Formula  Symmetry  System  Method  Remark  Result
baddeleyite (zirconium(IV) oxide)  -  O vacancy (VO), charge -1, spin 1/2, on the O site with 4 Zr at a mean 2.21 Å, about C1 symmetry, nucleus: Zr with 7 O at 2.05 to 2.29 Å, 5.81 Å from the atom with the most spin  DD-PBE0 on HSE06 geometries  not checked against measurements  quadrupole coupling eQVzz/h of ⁹¹Zr -24.5 MHz
HfZrO4 (hafnium zirconate)  Pc  C on the O site (CO), polar orthorhombic phase, Hf and Zr in alternate (001) planes, charge +1, spin 1/2, on the O site with 2 Hf and 2 Zr at a mean 2.19 Å, about C1 symmetry, nucleus: Zr with 7 O at 2.04 to 2.27 Å, 4.52 Å from the atom with the most spin  PBEsol on HSE06 geometries  this charge is never the stable one  quadrupole coupling eQVzz/h of ⁹¹Zr -19.0 MHz; net spin on the atom (in its Voronoi cell) 0.007 electrons